DFT results

crystal; system; functional; remark; d_avg of the bonds involved in the stretching mode [Å]
amorphous SiO2 slab bearing 4.1 OH per square nanometer of surface; band of the Si-O stretch of OH bonded to Hf and Si (one mode per cell) at the reacting site after the step O-H* + HfCl4 → O-HfCl3* + HCl, supercell cross-section 1.5 nm²; rev-vdW-DF2; "one small patch, and a learned potential made the glass; the product may have lower forms"; 1.687